Calculated properties

r²SCAN predicts that Au3SiBi (No. 74) has a real part of the dielectric constant at a wavelength of 633 nm of -5.3 and an imaginary part of the dielectric function at 633 nm of 24. r²SCAN gives Ti2Ni4Zn3 (No. 12) a real part of the dielectric constant at a wavelength of 633 nm of 6.1 and an imaginary part of the dielectric function at 633 nm of 25. r²SCAN gives La4Ga3 (No. 166) a real part of the dielectric constant at a wavelength of 633 nm of -3.4 and an imaginary part of the dielectric function at 633 nm of 20. r²SCAN gives TiMoAuAl (Pmmm) a real part of the dielectric constant at a wavelength of 633 nm of -0.13 and an imaginary part of the dielectric function at 633 nm of 18. r²SCAN predicts that Zr3Zn4Sn2 (C2/m) has a real part of the dielectric constant at a wavelength of 633 nm of 5.0 and an imaginary part of the dielectric function at 633 nm of 18. r²SCAN gives Y2Pd2Sn (P4/mbm) a real part of the dielectric constant at a wavelength of 633 nm of 1.2 and an imaginary part of the dielectric function at 633 nm of 16. r²SCAN gives ScPdAuGa (F-43m) a real part of the dielectric constant at a wavelength of 633 nm of -9.2 and an imaginary part of the dielectric function at 633 nm of 9.0. r²SCAN gives LaMg6Ag4 (P-6m2) a real part of the dielectric constant at a wavelength of 633 nm of -13 and an imaginary part of the dielectric function at 633 nm of 11. r²SCAN predicts that InTa2S6 (No. 164) has a real part of the dielectric constant at a wavelength of 633 nm of 8.7 and an imaginary part of the dielectric function at 633 nm of 8.7. r²SCAN predicts that U3Fe2Ge7 (No. 65) has a real part of the dielectric constant at a wavelength of 633 nm of 2.1 and an imaginary part of the dielectric function at 633 nm of 22. r²SCAN predicts that ScCoGa2 (Cmcm) has a real part of the dielectric constant at a wavelength of 633 nm of 1.1 and an imaginary part of the dielectric function at 633 nm of 18. r²SCAN predicts that La2RhCu (No. 38) has a real part of the dielectric constant at a wavelength of 633 nm of -3.2 and an imaginary part of the dielectric function at 633 nm of 20.